Computed values

neutral Ne atom interacting with a neutral Sr atom in vacuum, spin treatment: unrestricted, state: lowest found
functional: scalar-relativistic r2SCAN
⟨S²⟩ at 3 Å: 0.00
⟨S²⟩ at 3.25 Å: 0.00
⟨S²⟩ at 3.5 Å: 0.00